Relaxed structures from a DFT study of Ti on Ga's site at the Ga core of the 30° Shockley partial in GaAs (F-43m)

They can include metastable forms and reference structures, such as a clean host or a free molecule. Learned potentials proposed many of the starting structures, and made any amorphous part.

The defect in the dipole's cell (As288Ga287Ti, charge -1, net moment 2 μB), relaxed in r2SCAN:
576
Lattice="21.4436 -19.6645 0.9696 20.3312 19.6645 -0.8532 0 0 16.0337" pbc="T T T"
As 12.493 9.403 -0.357
Ga 28.726 10.227 -0.291
As 17.195 6.131 -0.184
As 24.151 6.125 -0.154
Ga 19.515 6.941 -0.152
Ga 26.456 6.942 -0.212
As 19.489 9.394 -0.164
As 26.427 9.392 -0.212
Ga 14.827 10.212 -0.232
Ga 21.805 10.209 -0.158
As 14.853 12.673 -0.204
As 21.915 2.853 -0.071
Ga 17.26 3.678 -0.12
Ga 24.218 3.673 -0.099
As 21.806 12.663 -0.122
Ga 17.185 13.486 -0.131
Ga 24.117 13.481 -0.15
As 24.138 15.934 -0.073
Ga 15.215 0.408 0.044
As 17.246 15.942 -0.047
Ga 19.576 16.777 -0.018
As 12.969 -0.461 0.113
Ga 22.038 0.4 0.051
Ga 12.991 -2.922 0.277
Ga 26.86 -2.854 0.264
As 29.293 -6.938 0.41
As 31.639 -3.592 0.422
Ga 10.735 -6.306 0.465
Ga 31.622 -6.072 0.504
As 10.759 -3.898 0.471
As 8.395 -7.006 0.596
Ga 6.105 -2.9 0.727
Ga 33.995 -2.814 0.864
As 6.138 -0.428 0.888
Ga 3.899 0.441 0.975
As 41.202 -0.424 1.103
Ga 38.919 0.412 1.157
As 4.218 2.885 1.207
As 34.139 -0.367 1.262
Ga 6.585 3.68 1.28
As 6.636 6.141 1.376
Ga 34.468 3.736 1.492
As 34.519 6.18 1.528
As 32.162 2.981 1.648
Ga 8.982 6.928 1.557
Ga 11.328 10.249 1.622
As 11.428 2.807 1.677
As 13.689 6.127 1.721
Ga 29.908 6.995 1.659
As 29.892 9.433 1.688
As 9.586 -0.625 1.771
Ga 13.744 3.669 1.795
Ga 27.676 3.68 1.838
As 27.619 6.136 1.785
Ga 16.016 6.943 1.805
As 16 9.4 1.786
As 22.962 9.392 1.841
Ga 18.326 10.213 1.838
Ga 25.272 10.208 1.802
As 25.266 12.658 1.835
As 18.436 2.857 1.909
As 25.379 2.855 1.911
Ga 20.745 3.672 1.92
As 20.681 6.125 1.861
Ga 22.992 6.94 1.851
As 18.34 12.669 1.874
Ga 20.66 13.488 1.893
Ga 11.776 0.389 2.048
Ga 25.501 0.398 2.032
As 20.708 15.943 1.976
Ga 23.024 16.776 1.959
As 29.998 -0.522 2.051
As 16.301 -0.419 2.094
As 23.206 -0.422 2.067
Ga 18.59 0.407 2.061
As 18.723 -16.789 2.202
Ga 21.036 -15.957 2.175
As 21.043 -3.688 2.196
Ga 16.416 -2.872 2.21
Ga 23.354 -2.873 2.202
As 21.102 -13.503 2.25
Ga 16.492 -12.674 2.306
Ga 23.423 -12.686 2.265
As 16.5 -10.224 2.331
As 23.446 -10.23 2.292
Ga 18.809 -9.408 2.29
Ga 25.771 -9.42 2.34
As 18.789 -6.956 2.274
As 25.761 -6.966 2.315
Ga 14.163 -6.163 2.342
Ga 21.1 -6.14 2.261
As 14.127 -3.712 2.292
As 28.052 -3.701 2.307
Ga 28.087 -6.151 2.39
Ga 9.566 -3.014 2.406
Ga 30.395 -2.899 2.398
Ga 32.131 0.635 2.363
As 30.448 -10.26 2.487
Ga 11.881 -9.45 2.455
As 11.872 -7.014 2.482
As 32.792 -6.94 2.545
Ga 7.24 -6.195 2.617
As 7.255 -3.753 2.676
Ga 35.134 -6.154 2.76
As 35.19 -3.695 2.844
Ga 7.498 0.402 2.775
Ga 37.545 -2.89 2.937
As 2.814 -0.423 2.975
Ga 0.537 0.421 3.032
As 37.774 -0.436 3.142
Ga 35.49 0.367 3.225
As 7.803 2.822 3.27
As 35.607 2.854 3.446
Ga 10.179 3.589 3.61
As 10.164 6.074 3.591
Ga 33.375 6.99 3.553
Ga 31.073 3.843 3.67
As 31.046 6.259 3.668
Ga 12.493 6.929 3.7
As 12.495 9.404 3.653
Ga 28.737 10.231 3.713
As 28.836 2.847 3.832
As 14.934 2.853 3.842
As 17.192 6.127 3.826
Ga 26.462 6.953 3.795
As 19.491 9.396 3.844
As 26.433 9.403 3.794
Ga 14.827 10.218 3.778
Ga 21.808 10.213 3.85
As 14.848 12.681 3.807
As 21.915 2.855 3.936
Ga 17.254 3.672 3.892
Ga 24.217 3.673 3.908
As 24.157 6.128 3.854
Ga 19.512 6.94 3.858
As 21.819 12.669 3.884
Ga 17.181 13.489 3.882
Ga 24.133 13.493 3.857
As 24.181 15.949 3.929
Ga 28.9 0.365 4.044
As 17.236 15.944 3.973
Ga 19.565 16.776 3.996
As 12.792 -0.439 4.133
As 19.758 -0.417 4.072
As 26.614 -0.431 4.081
Ga 15.091 0.406 4.064
Ga 22.049 0.403 4.057
As 22.181 -16.783 4.17
Ga 17.571 -15.965 4.223
Ga 24.513 -15.955 4.189
As 17.575 -3.69 4.218
As 24.528 -3.696 4.231
Ga 19.875 -2.869 4.189
As 17.636 -13.506 4.294
As 24.582 -13.5 4.271
Ga 19.947 -12.685 4.263
Ga 26.918 -12.692 4.34
As 19.963 -10.229 4.292
Ga 15.347 -9.411 4.347
Ga 22.28 -9.413 4.293
As 15.326 -6.963 4.338
As 22.264 -6.959 4.276
Ga 17.629 -6.141 4.279
Ga 24.583 -6.148 4.303
Ga 12.947 -2.891 4.282
Ga 26.847 -2.875 4.269
As 13.047 -10.24 4.435
As 26.949 -10.23 4.358
As 29.296 -6.945 4.421
Ga 29.284 -9.417 4.468
Ga 10.688 -6.156 4.471
Ga 31.633 -6.1 4.525
As 10.656 -3.696 4.475
As 31.673 -3.625 4.451
As 8.391 -6.989 4.604
Ga 6.17 -2.893 4.729
As 6.383 -0.431 4.828
Ga 34.047 -2.854 4.858
Ga 4.074 0.414 4.934
Ga 32.238 0.65 4.864
As 41.151 -0.423 5.13
Ga 38.864 0.414 5.194
As 4.248 2.871 5.205
As 34.366 -0.433 5.256
Ga 6.605 3.664 5.276
As 6.648 6.13 5.372
Ga 34.509 3.754 5.472
As 34.532 6.193 5.535
As 32.224 2.98 5.619
Ga 8.99 6.921 5.563
Ga 11.33 10.243 5.636
As 11.4 2.801 5.694
As 13.683 6.119 5.734
Ga 29.9 7.012 5.698
As 29.889 9.448 5.709
Ga 13.727 3.655 5.811
Ga 27.666 3.683 5.816
As 27.615 6.14 5.791
Ga 16.011 6.939 5.814
As 16 9.397 5.792
As 22.961 9.391 5.85
Ga 18.326 10.211 5.845
Ga 25.27 10.207 5.81
As 25.264 12.656 5.848
As 18.435 2.857 5.918
As 25.371 2.856 5.92
Ga 20.745 3.672 5.929
As 20.68 6.125 5.869
Ga 22.992 6.939 5.857
As 18.346 12.667 5.879
Ga 20.666 13.49 5.897
As 30.253 -0.357 5.986
As 20.723 15.945 5.975
Ga 23.042 16.785 5.954
As 16.292 -0.418 6.068
As 23.186 -0.423 6.087
Ga 11.6 0.375 6.126
Ga 18.582 0.407 6.05
Ga 25.473 0.402 6.065
As 18.712 -16.787 6.212
Ga 21.031 -15.957 6.185
As 21.037 -3.687 6.21
Ga 16.401 -2.87 6.208
Ga 23.348 -2.874 6.214
As 21.101 -13.501 6.259
Ga 16.502 -12.665 6.313
Ga 23.423 -12.68 6.274
As 16.502 -10.216 6.344
As 23.45 -10.223 6.3
Ga 18.81 -9.404 6.301
Ga 25.777 -9.41 6.349
As 18.786 -6.952 6.288
As 25.775 -6.951 6.322
Ga 14.156 -6.151 6.342
Ga 21.097 -6.14 6.273
As 14.109 -3.701 6.285
As 28.075 -3.664 6.305
Ga 30.401 -2.794 6.348
Ga 11.875 -9.433 6.441
As 11.861 -6.994 6.442
Ga 28.105 -6.126 6.395
As 30.451 -10.266 6.497
As 32.795 -6.949 6.566
Ga 7.235 -6.193 6.634
Ga 9.535 -2.965 6.563
As 7.24 -3.757 6.716
Ga 35.133 -6.153 6.78
As 35.181 -3.693 6.881
As 2.878 -0.415 6.922
Ga 7.411 0.407 6.934
Ga 37.531 -2.88 6.958
As 9.579 -0.6 7.031
Ga 0.59 0.42 6.994
As 37.706 -0.419 7.192
Ga 35.414 0.445 7.311
As 7.767 2.839 7.298
As 35.6 2.902 7.466
Ga 10.155 3.584 7.626
As 10.158 6.071 7.606
Ga 33.371 6.998 7.558
Ga 31.079 3.739 7.655
As 31.067 6.189 7.664
Ga 12.488 6.926 7.711
As 12.497 9.401 7.665
Ga 28.724 10.239 7.725
As 28.809 2.891 7.83
As 17.193 6.13 7.834
Ga 26.455 6.945 7.803
As 26.427 9.396 7.803
Ga 14.83 10.213 7.786
As 14.858 12.674 7.814
Ga 28.996 0.448 7.93
As 14.94 2.846 7.85
As 21.911 2.852 7.947
Ga 17.25 3.676 7.899
Ga 24.215 3.673 7.919
As 24.15 6.125 7.863
Ga 19.512 6.942 7.866
As 19.49 9.396 7.853
Ga 21.806 10.213 7.858
As 21.811 12.668 7.894
Ga 17.189 13.487 7.885
Ga 24.122 13.493 7.865
As 24.157 15.945 7.942
As 26.699 -0.408 8.048
As 17.255 15.943 7.97
Ga 19.586 16.778 7.997
As 12.896 -0.433 8.116
As 19.724 -0.416 8.086
Ga 15.157 0.397 8.07
Ga 22.023 0.4 8.073
As 22.194 -16.783 8.169
Ga 17.579 -15.958 8.238
Ga 24.527 -15.96 8.186
As 17.557 -3.683 8.227
As 24.542 -3.684 8.235
Ga 19.861 -2.867 8.199
As 17.639 -13.5 8.303
As 24.59 -13.502 8.271
Ga 19.95 -12.681 8.273
Ga 26.926 -12.7 8.34
As 19.969 -10.225 8.299
Ga 22.286 -9.408 8.301
As 15.31 -6.954 8.347
As 22.273 -6.953 8.282
Ga 17.616 -6.136 8.288
Ga 24.593 -6.139 8.309
Ga 12.951 -2.888 8.293
Ga 26.861 -2.856 8.268
As 13.029 -10.219 8.441
As 26.953 -10.233 8.363
Ga 15.337 -9.405 8.355
As 29.295 -6.939 8.428
As 31.645 -3.59 8.434
Ga 29.285 -9.414 8.473
Ga 10.726 -6.251 8.487
Ga 31.624 -6.072 8.525
As 10.716 -3.845 8.494
As 8.395 -6.994 8.614
Ga 6.127 -2.87 8.747
Ga 34.004 -2.811 8.877
As 6.213 -0.406 8.917
Ga 3.958 0.425 8.982
As 41.225 -0.423 9.111
Ga 38.94 0.413 9.165
As 4.225 2.879 9.223
As 34.18 -0.367 9.273
Ga 6.588 3.674 9.293
As 6.64 6.138 9.39
Ga 34.491 3.752 9.507
As 34.529 6.193 9.542
Ga 8.985 6.924 9.573
Ga 11.328 10.252 9.641
As 11.414 2.795 9.701
As 32.189 3.009 9.665
As 13.686 6.122 9.741
Ga 29.907 7.004 9.678
As 29.892 9.442 9.704
Ga 13.727 3.661 9.812
As 27.619 6.145 9.797
Ga 16.012 6.941 9.823
As 16 9.399 9.804
Ga 25.267 10.213 9.814
As 18.428 2.855 9.927
As 25.381 2.859 9.927
Ga 20.739 3.67 9.938
Ga 27.676 3.69 9.856
As 20.677 6.123 9.878
Ga 22.989 6.938 9.867
As 22.96 9.391 9.858
Ga 18.325 10.213 9.855
As 18.341 12.67 9.892
As 25.263 12.66 9.851
Ga 20.662 13.491 9.909
As 9.51 -0.608 9.956
As 30.056 -0.399 9.971
Ga 25.524 0.407 10.043
As 20.714 15.946 9.994
Ga 23.032 16.78 9.973
As 16.268 -0.415 10.121
As 23.224 -0.418 10.074
Ga 11.693 0.366 10.096
Ga 18.566 0.405 10.085
As 18.731 -16.788 10.216
Ga 21.044 -15.958 10.188
As 21.045 -3.684 10.21
Ga 16.396 -2.866 10.23
Ga 23.357 -2.869 10.218
As 21.108 -13.502 10.265
Ga 16.5 -12.665 10.321
Ga 23.429 -12.684 10.279
As 16.504 -10.216 10.345
As 23.452 -10.227 10.308
Ga 18.812 -9.403 10.305
As 18.791 -6.951 10.288
As 25.77 -6.955 10.33
Ga 21.102 -6.136 10.276
As 14.102 -3.694 10.307
As 28.055 -3.674 10.315
Ga 32.193 0.669 10.342
Ga 25.777 -9.413 10.354
Ga 14.151 -6.145 10.361
Ga 28.096 -6.132 10.404
Ga 30.375 -2.814 10.357
As 30.45 -10.26 10.506
Ga 11.876 -9.429 10.473
As 11.859 -6.99 10.502
Ga 9.546 -2.959 10.476
As 32.794 -6.935 10.564
Ga 7.235 -6.189 10.635
As 7.25 -3.753 10.703
Ga 35.136 -6.151 10.776
As 35.192 -3.694 10.86
Ga 7.525 0.399 10.91
Ga 37.549 -2.89 10.952
As 2.839 -0.419 10.986
Ga 0.555 0.419 11.045
As 37.803 -0.437 11.151
Ga 35.527 0.368 11.237
As 7.78 2.837 11.304
As 35.618 2.857 11.461
Ga 10.156 3.583 11.621
As 10.162 6.071 11.613
Ga 33.38 6.995 11.566
Ga 31.084 3.851 11.688
As 31.052 6.266 11.683
Ga 12.489 6.927 11.717
As 12.495 9.403 11.671
Ga 28.737 10.231 11.73
As 28.837 2.881 11.846
As 17.188 6.123 11.843
Ga 26.456 6.967 11.8
As 26.429 9.413 11.806
Ga 14.826 10.219 11.795
As 14.847 12.682 11.825
As 14.924 2.846 11.859
Ga 17.246 3.667 11.911
Ga 24.216 3.672 11.925
As 24.157 6.127 11.868
Ga 19.509 6.938 11.875
As 19.489 9.393 11.861
Ga 21.806 10.211 11.867
As 21.815 12.667 11.902
Ga 17.179 13.489 11.899
Ga 24.129 13.49 11.874
Ga 28.928 0.401 11.988
As 21.915 2.854 11.951
As 17.233 15.945 11.991
As 24.173 15.947 11.952
Ga 19.563 16.777 12.011
As 19.771 -0.416 12.081
As 26.645 -0.413 12.09
Ga 15.061 0.398 12.106
Ga 22.067 0.404 12.069
As 22.184 -16.782 12.187
Ga 17.579 -15.963 12.237
Ga 24.516 -15.955 12.2
As 17.577 -3.688 12.229
As 24.538 -3.687 12.246
Ga 19.878 -2.868 12.204
As 12.748 -0.437 12.197
As 17.642 -13.504 12.307
As 24.585 -13.498 12.286
Ga 19.952 -12.683 12.277
As 19.968 -10.226 12.306
Ga 22.285 -9.409 12.308
As 15.328 -6.959 12.348
As 22.27 -6.954 12.289
Ga 17.631 -6.139 12.293
Ga 24.59 -6.141 12.318
Ga 12.937 -2.884 12.313
Ga 26.855 -2.858 12.285
Ga 26.92 -12.688 12.352
As 13.05 -10.236 12.444
As 26.951 -10.224 12.373
Ga 15.35 -9.407 12.36
As 29.299 -6.931 12.436
As 31.658 -3.579 12.439
Ga 29.286 -9.407 12.482
Ga 10.683 -6.151 12.51
Ga 31.629 -6.065 12.53
As 10.646 -3.691 12.528
As 8.388 -6.991 12.62
Ga 6.16 -2.901 12.749
Ga 32.309 0.647 12.805
Ga 34.043 -2.846 12.871
As 6.343 -0.436 12.899
Ga 4.046 0.418 12.982
As 41.154 -0.422 13.142
Ga 38.866 0.415 13.214
As 4.239 2.877 13.226
As 34.411 -0.436 13.265
Ga 6.591 3.684 13.291
As 6.642 6.144 13.394
Ga 34.509 3.755 13.484
As 34.538 6.194 13.547
As 32.232 2.967 13.628
Ga 8.985 6.928 13.576
Ga 11.327 10.252 13.646
As 11.379 2.78 13.723
Ga 29.903 7.014 13.712
As 29.892 9.447 13.724
Ga 13.717 3.641 13.827
Ga 27.657 3.728 13.821
As 13.675 6.108 13.751
As 27.609 6.171 13.795
Ga 16.005 6.932 13.831
As 15.996 9.392 13.809
Ga 25.269 10.202 13.828
As 30.33 -0.309 13.913
As 18.439 2.856 13.932
As 25.376 2.862 13.934
Ga 20.748 3.671 13.945
As 20.681 6.123 13.885
Ga 22.993 6.937 13.873
As 22.96 9.389 13.866
Ga 18.323 10.206 13.862
As 18.341 12.663 13.897
As 25.258 12.65 13.866
Ga 20.661 13.486 13.914
As 20.711 15.942 13.993
Ga 23.027 16.78 13.973
As 16.316 -0.424 14.076
As 23.214 -0.417 14.102
Ga 18.602 0.406 14.061
Ga 25.509 0.408 14.09
As 18.712 -16.786 14.231
Ga 21.031 -15.956 14.201
As 21.047 -3.684 14.223
Ga 16.415 -2.875 14.225
Ga 23.359 -2.869 14.231
As 21.102 -13.499 14.276
Ga 16.506 -12.665 14.326
Ga 23.424 -12.677 14.289
As 23.452 -10.22 14.316
Ga 18.814 -9.403 14.315
As 18.792 -6.951 14.3
As 25.78 -6.943 14.339
Ga 21.103 -6.137 14.287
As 14.126 -3.712 14.294
As 28.08 -3.643 14.325
Ga 11.619 0.37 14.258
As 16.507 -10.216 14.356
Ga 25.78 -9.404 14.365
Ga 14.166 -6.162 14.358
Ga 28.109 -6.11 14.412
Ga 30.406 -2.761 14.362
As 30.449 -10.26 14.512
Ga 11.883 -9.448 14.455
As 11.875 -7.014 14.455
As 32.789 -6.936 14.572
Ga 9.529 -3.012 14.635
Ga 7.232 -6.21 14.65
As 7.227 -3.773 14.737
Ga 35.128 -6.149 14.796
As 35.172 -3.69 14.898
Ga 37.522 -2.878 14.974
As 2.841 -0.417 14.953
Ga 0.562 0.421 15.019
Ga 7.336 0.427 14.989
As 37.699 -0.417 15.213
As 9.511 -0.618 15.262
Ga 35.404 0.446 15.339
As 7.754 2.849 15.315
As 35.592 2.902 15.485
Ga 10.148 3.595 15.645
As 10.153 6.078 15.622
Ga 33.377 6.991 15.572
Ga 31.07 3.737 15.658
As 31.073 6.188 15.677
Ga 12.486 6.928 15.725
As 28.787 2.914 15.814
As 14.948 2.848 15.864
Ti 29.104 0.42 15.966
As 19.741 -0.417 16.096
As 26.717 -0.4 16.101
As 22.185 -16.782 16.19
Ga 24.517 -15.954 16.203
As 17.571 -3.689 16.241
Ga 19.872 -2.868 16.213
Ga 17.573 -15.959 16.257
As 17.636 -13.502 16.321
As 24.584 -13.499 16.29
Ga 19.948 -12.683 16.289
As 19.968 -10.227 16.316
Ga 22.284 -9.41 16.318
As 22.271 -6.955 16.299
Ga 17.625 -6.141 16.304
Ga 24.591 -6.142 16.327
As 24.543 -3.689 16.256
Ga 26.92 -12.694 16.36
As 26.95 -10.229 16.382
Ga 15.342 -9.413 16.37
As 15.321 -6.964 16.361
As 13.036 -10.23 16.455
Ga 29.283 -9.412 16.489
